Calculated properties

boron interstitial near the heterointerface of an amorphous Al₂O₃ film on amorphous InGaZn₄O₇, on the a-InGaZn₄O₇ side, 1.2 Å from interface 1, bonds to O: 3 at charge +3, 3 at charge +1 by HSE06 hybrid DFT (remark: one site in one model; one charge is only metastable; not converged with the cell's size; its depth differs with its charge; this method missed its lab check) => ε(+3/+2) − E_VBM, a-InGaZn₄O₇ 4.90 eV, (+3/+2) charge transition level below the CBM of amorphous InGaZn₄O₇ -2.43 eV, ε(+3/+2) − E_VBM, a-Al₂O₃ 4.72 eV, (+3/+2) charge transition level below the CBM of amorphous Al₂O₃ 0.72 eV
copper interstitial near the heterointerface of an amorphous HfO₂ film on amorphous InGaZn₄O₇, 1.7 Å from interface 2 on the a-InGaZn₄O₇ side, q = +3: 4 O neighbours, q = +1: 3 O + 2 Zn neighbours by HSE06 hybrid DFT (remark: one site in one model; the glass itself may hold the carrier; includes a wider rearrangement of the stack; the defect moves or rebonds away from this site; its depth differs with its charge) => ε(+3/+2) − E_VBM, a-InGaZn₄O₇ 0.68 eV, (+3/+2) charge transition level below the CBM of amorphous InGaZn₄O₇ 1.79 eV, ε(+3/+2) − E_VBM, a-HfO₂ 0.71 eV, (+3/+2) charge transition level below the CBM of amorphous HfO₂ 4.85 eV